Computed values

| Formula | Space group | Theory | Result |
|---|---|---|---|
| CuSiBSe4 | I-4, No. 82 | r2SCAN | density 4.96 g/cm^3; signed distance to the hull of all other phases (positive above) 108 meV per atom; cohesive energy of the solid 3.80 eV per atom |
| T2-MgAl2C2 | P-3m1, No. 164 | r2SCAN | surface energy weighted by Wulff facet area fractions 1.58 J/m2; area fraction of the dominant facet family in the Wulff shape 64 %; flatness of the minimum-surface-energy crystal shape 1.24; elongation ratio of the Wulff shape 1; sphericity of the Wulff shape 0.87; formation energy ΔE_f for a 5 nm crystallite -0.034 eV per atom |
| Ni3Cu4Al8 | Pm-3m, No. 221 | PBE | density 5.37 g/cm^3; signed distance to the hull of all other phases (positive above) 41 meV per atom; cohesive energy of the solid 4.10 eV per atom; electronic DOS g(E_F) 0.24 per eV per atom |
| CsCu2NbTe4 | Pma2 | HSE06 | calculated bandgap 1.63 eV |
| YCu3P2 | P-3m1, No. 164 | r2SCAN | V/N 14.9 Å^3/atom |
| oxygen-bridged dimer NC–Si(O)–O–Si–H | - | VASP (PBE, half hole) | Si 2p CLS (right atom) 1.04 eV |
| Li2RaBaH6 | P4/mmm, No. 123 | HSE06 | calculated E_g^dir 3.84 eV |
| 40 nm of Si with 4.6×10²⁰ cm⁻³ P on 1×10¹⁸ cm⁻³ In, after 0.0013 s at 1160 °C | - | r2SCAN solubility by mass action in a pair-diffusion simulation | active dopant concentration at the surface 25.5 10¹⁹ cm⁻³ |